| compound | symmetry | case | method | remark | result |
|---|---|---|---|---|---|
| clean surface of InGaZnO4 in the amorphous phase | - | surface Zn atom (bonded to 3 O, and to Cl of the adsorbate; 0.8 Å below the adsorbate-free surface's top heavy atom; one of 2 alike) beside reacted Cl2 (split into Cl (on Zn) and Cl (on O and Zn)), adsorption density 0.86 nm⁻² | HSE06 ΔSCF on r²SCAN+rVV10 geometries | its lab check passed, but had no case like this; one small patch, and a learned potential made the glass; other products may be lower | core-level Zn 2p3/2 binding-energy shift (relative to the substrate's own line) 0.84 eV |
| polar orthorhombic (Pca21) HfO2 with Gd on 6.25% of the cation sites and compensating vacancies on 1.56% of the O sites | - | biaxially strained (0%) (001) film, one Hf30Gd2O63 special quasi-random supercell, monodomain state, direction 1 the long axis and direction 3 the polar axis, with P measured from fluorite | PBEsol | not checked against measurements | piezoelectric constant d33,f of a clamped film (along its normal) -3.58 pm/V |
| nickel monoaluminide (NiAl) | Pm-3m | Mg substituting for Al at the (112) antiphase boundary, R = 1/2[11-1] | PBEsol on r²SCAN geometries | not checked against measurements | segregation energy (on the site nearest the fault plane, negative if bound) -0.149 eV |
| an adlayer of CHC on Ru/Si-terminated CsCl-type RuSi(110) | - | 0.97 nm² cell | RPBE//rev-vdW-DF2 | not checked against measurements; lies above a mixture of thinner and denser layers in rev-vdW-DF2 | mean formation energy per adsorbate (8.2 per nm², against CH4(g) and H2(g)) 4.55 eV |
| beta-Si3N4 | P63/m | Re on Si's site, in its lowest form at each charge | r2SCAN | not checked against measurements | relaxation volume (charge -1, Fermi level at the valence band top) 8.7 Å³; relaxation volume (charge -1, Fermi level at the conduction band bottom) 6.4 Å³; slope of the formation energy with tensile biaxial strain in the (001) plane (charge -1, Fermi level at the valence band top) -160 meV/%; slope of the formation energy with tensile strain under uniaxial stress along [100] (charge -1, Fermi level at the valence band top, minimum over orientations) -127 meV/%; slope of the formation energy with tensile strain under uniaxial stress along [100] (charge -1, Fermi level at the valence band top, maximum over orientations) -5 meV/% |
| bare Ru(0001) | - | Cl atom (bonded to Si) of intact adsorbed Si(nPr)Cl3, coverage 0.99 per nm² | r²SCAN on r²SCAN+rVV10 geometries | at best metastable, as a reacted form is lower | Bader charge of Cl (ground state) -0.74 e |
| P42/mnm phase of SnO2 containing 1.7×10²¹ molybdenum atoms per cm³ in place of 6.25% of its tin atoms | - | periodic neutral impurities, r2SCAN lattice of the undoped host, spin-orbit coupling neglected | LAK on r²SCAN geometries | not checked against measurements | shift of the valence band edge on doping (aligned at the host's cores) 0.005 eV; spectral weight kept by the valence band edge 100 %; share of the valence band edge on Mo 0.0 %; spin splitting of the valence band edge (minority minus majority) 0.009 eV; shift of the conduction band edge on doping (aligned at the host's cores) 0.219 eV; spectral weight kept by the conduction band edge 94 % |
| gaseous TeH(vinyl)⁺ | - | doublet, cation of: hydrido(vinyl)tellurium | ωB97X-D3(BJ) | - | Hirshfeld charge on the Te atom 0.67 e; Hirshfeld charge on the lone H on the central Te 0.08 e; Hirshfeld charge on the vinyl ligand 0.25 e; Hirshfeld spin population on the Te atom 0.75; Hirshfeld spin population on the lone H on the central Te 0.01; Hirshfeld spin population on the vinyl ligand 0.24 |
| CaLiPb | P-6m2 | r²SCAN geometry | r²SCAN + spin-orbit coupling + Boltzmann transport with a constant mean free path | the same calculation in r2SCAN missed its lab check | ordinary weak-field Hall coefficient at 295 K (negative if electron-like) (field along a) 9.67 ×10⁻¹⁰ m³/C; ordinary weak-field Hall coefficient at 295 K (negative if electron-like) (field along c) 17.1 ×10⁻¹⁰ m³/C; ordinary weak-field Hall coefficient at 295 K (negative if electron-like) (averaged over directions) 12.1 ×10⁻¹⁰ m³/C |
| gas-phase reaction C2H4 → CH2CH + H | - | - | a collision-limit estimate on PBE0-D3(BJ) with Lindemann falloff | not checked against measurements | log10 of an upper bound on the rate constant in s⁻¹ (300 °C, in 100 Pa of N2) -25.5 |
| hydroxylated monoclinic HfO2(-111), with 2.3 terminal OH and 2.3 bridging OH per nm² | - | surface Hf atom (bonded to 6 O, and to C of the adsorbate; 1.6 Å below the adsorbate-free surface's top heavy atom) beside intact adsorbed pyrrole, coverage 0.76 per nm² | r²SCAN on r²SCAN+rVV10 geometries | - | Bader charge of Hf (ground state) 2.63 e; Bader charge of Hf (with the core hole, counting its charge) 2.73 e |
| gaseous MoCl | - | name: molybdenum monochloride | B2GP-PLYP-D3(BJ)//ωB97X-D3(BJ) | not checked against measurements; a ground state's spin is unsure | adiabatic electron affinity 1.08 eV; anion vertical detachment energy 1.27 eV |
| reaction RhCp(CO)2* → RhCp(CO)* + CO* on Al/Rh-terminated RhAl(110) | - | - | harmonic transition-state theory on rev-vdW-DF2 | this method missed its lab check on barriers | log10 of the forward rate constant in s⁻¹ (200 °C) 10.2; log10 of the forward rate constant in s⁻¹ (300 °C) 10.7; log10 of the forward rate constant in s⁻¹ (400 °C) 11.0; log10 of the backward rate constant in s⁻¹ (300 °C, per site at unit coverages) 3.8; log10 of the reaction probability per collision from the gas (300 °C) 0.0 |
| aqueous Si–Si hydrolysis of the silicon model cluster SiF3–SiH3 | - | microsolvated by 3 additional waters, in pure water, associative channel | ωB97M-V/SMD//B3LYP-D4 | this method missed its lab check | Gibbs energy barrier at 25 °C (largest rise from the reactants or any minimum reached first) 99.2 kJ/mol; log10 of the Eyring rate per bond in s⁻¹ (25 °C, in pure water) -4.6 |
| clean copper (111) surface | - | tetrakis(ethylmethylamido)hafnium adsorbed on a full inhibitor layer of acetic acid (bound by AcOH → C2H3O2* + ½ H2; 6.7 per nm²), 1.48 nm² slab cell, gas phase at 10 Pa | transition-state theory on optB88-vdW//r²SCAN+rVV10 | not checked against measurements; with estimated vibrations | log10 of the equilibrium fractional coverage by the intact molecule, ignoring reactions (250 °C) -9.7 |
| hafnium nitride (HfN) | Fm-3m | vacancy-assisted Ru migration, on the N sublattice, in a pair with one N vacancy | HSE06 on r²SCAN geometries | not checked against measurements; a hybrid on so coarse a k-mesh is unreliable in a metal; activation energies built on it missed their lab check | migration barrier (in all three dimensions) 3.11 eV |